First-principles data

Sn$_2$TiZrSe$_8$ (P3m1, no. 156), neutral missing tin atom (VSn) (site 2 of 2), 48-atom cell, chemical potentials of the pure elements | r²SCAN+D3(BJ)-ATM | E$_f$: 4.8 eV
GaInLa$_2$ (Fm$\bar{3}$m, no. 225), (110) surface plane, 10.8 Å thick | HSE (remark: doubtful: it includes the strain energy of another functional's geometry) | E$_{surf}$: 0.9 J m-2
Cd2Hg2SeTe3 (Pm) | HSE | theoretical largest E$_g$ near the Fermi energy: 0.339 eV | theoretical E$_{LUMO}$ − E$_{HOMO}$: 0.339 eV
Si$_7$C (I$\bar{4}$2m, no. 121), neutral carbon interstitial (C$_{i}$), simulation box of 32 atoms | r²SCAN | greatest distance moved by any host atom: 0.890 Å